Simulation summary

Ga dangling bond back-bonded to three N atoms near the interface of SiO2 on the polar faces of GaN, 0.7 Å into the GaN from interface 1, the Ga face, (0001), of GaN against SiO2, total charge 0, reaction: among the atoms of Ga• + H2S, a step that breaks Ga-O, Ga-O and S-H and forms Ga-H and Ga-S by r²SCAN+rVV10 (remark: one path at one site in one model; not checked against measurements) -> EFS − EIS -1.12 eV
Si2=N• dangling bond near the Si3N4/polar Al0.25Ga0.75N interfaces, 4.8 Å into the amorphous Si3N4 from interface 2, the N face, (000-1), of Al0.25Ga0.75N against Si3N4, total charge 0, reaction: N-H + H′2 → N-H′ + HH′ by HSE06 (remark: one path at one site in one model; not checked against measurements) -> EFS − EIS 0.00 eV